Compound  Theory  O adatom adsorption energy (1/4 ML) [eV]  Incremental adsorption energy of O from 1/4 to 1/2 ML coverage [eV]  O adsorption energy (θ = 1/2 → 1 ML) [eV]  Wavenumber of the perpendicular mode of adsorbed O at 1/4 ML [cm⁻¹]
O* on the Re(0001)-supported Al monolayer with +2% applied strain  r2SCAN (VASP)  -4.76  -4.50  -5.24  486